DFT results

compound	symmetry	case	functional	remark	surface energy [J m-2]
Rb2AgBiCl6	I4/m	(100) surface, 7.3 Å film	r²SCAN	-	0.22
Ca4Au5In	P4/mmm	(110) surface, 7.6 Å film	HSE	doubtful: it includes the strain energy of another functional's geometry	0.57
Ca₂HfIr₃	P6₃/mmc	(101̄0) surface, film thickness 4.9 Å	HSE	doubtful: it includes the strain energy of another functional's geometry	1.35
Bi₂AsSe	R3̄m	(101̄0) surface, film thickness 10.6 Å	HISS	doubtful: it includes the strain energy of another functional's geometry	0.07
HfPdAs	P-62m	(10-10) surface, 23.0 Å film	HSE	doubtful: it includes the strain energy of another functional's geometry	1.61
TlO₄Br	Pnma	(001) surface, film thickness 3.8 Å	GGA-PBEsol	-	0.11
ScIrGa₂	Cmcm	(110) surface, film thickness 11.5 Å	PET-MAD-S 1.6 (machine-learned potential)	-	1.95
PbCdSn₂Te₄	C2/m	(010) surface, film thickness 8.8 Å	r²SCAN+rVV10	-	0.36